First-principles data

| crystal | case | functional | remark | vacancy-mechanism activation energy referenced to Ru self-diffusion, ΔE_m − E_b with E_b positive for attraction [eV] |
|---|---|---|---|---|
| Nb on Ru's site in amorphous Ru50Ti50 | mean over sites | RPBE on r2SCAN geometries | the same calculation in r2SCAN missed its lab check; a learned potential made the glass; only 2 sites gave a value; sites were chosen for an easy hop of the host's atom | 0.08 |
| substitutional Ag on the Ru site in amorphous Ru₇₂B₂₈ | mean of the per-site values | DFT-r2SCAN | this method missed its lab check; a learned potential made the glass; some hops differ from the host atom's; only 2 sites gave a value; sites were chosen for an easy hop of the host's atom | -0.88 |